First-principles data

| Crystal | Space group | Functional | Result |
|---|---|---|---|
| Sc2CrCo5B2 | P4/mbm | r²SCAN | calculated bandgap energy 0.00 eV |
| TlPaBr$_6$ | R$\bar{3}$ | r2SCAN+rVV10 shifted to the HSE06 gap | long-wavelength refractive index 2.00; ε$_∞$ 4.02; n(589 nm) 2.10; double refraction at long wavelengths 0.007; optical anisotropy Δn (589 nm) 0.002; constringence 12 |